Computed values

[r2SCAN+U] tetragonal bismuth ferrite: E_form = -1.52 eV/atom
[r²SCAN] tetragonal Mn2FeB2 (space group I-4m2): E_form = -0.34 eV/atom
[r²SCAN] tetragonal calcium tetrafluoroborate (Ca(BF4)2) (space group I41/acd): E_form = -3.45 eV/atom
[r²SCAN] TaMoC (space group Pnma): E_form = -0.44 eV/atom
[r²SCAN] hexagonal Zr6BeGe2 (space group P-62m): E_form = -0.54 eV/atom
[r²SCAN] orthorhombic CdIn3GeN5 (space group C2221): E_form = -0.08 eV/atom
[r²SCAN] Mg2TaIr2 (space group I4/mmm): E_form = -0.54 eV/atom
[r²SCAN] trigonal KZr2N3 (space group P-3m1): E_form = -1.55 eV/atom
[r2SCAN+rVV10] HgTh6Te5 (space group P4/mmm): E_form = -1.09 eV/atom
[r²SCAN] tetragonal Ca2Sm2MgMn4As4O4 (space group I4/mmm): E_form = -1.99 eV/atom
[r²SCAN] Heusler Co2ZrAl: E_form = -0.51 eV/atom
[r²SCAN] hexagonal TaWC2 (space group P-6m2): E_form = -0.21 eV/atom
[r²SCAN] monoclinic Na2AlSi3ON5 (space group P21): E_form = -1.52 eV/atom
[r2SCAN+rVV10] ZrCuSn (space group P63mc): E_form = -0.45 eV/atom
[r²SCAN] Ti2Ta5V2Ge3C6 (space group P63/mmc): E_form = -0.67 eV/atom
[r²SCAN] trigonal SrLa4AcGa5HfO18 (space group P3): E_form = -3.06 eV/atom